Computed values

Hf on La's site next to Zr on La's site in hexagonal La2O3 (P-3m1) (charge +1, spin 1/2, about Cs symmetry, nucleus: La with 7 O at 2.39 to 2.83 Å, 5.09 Å from the atom with the most spin) was studied in DD-PBE0 on HSE06 geometries (remark: this charge is never the stable one; the isotropic part lacks core polarization), where its isotropic ¹³⁹La hyperfine coupling a equals -10.6 MHz and its axial ¹³⁹La hyperfine coupling b (A∥ = a + 2b) equals 2.39 MHz.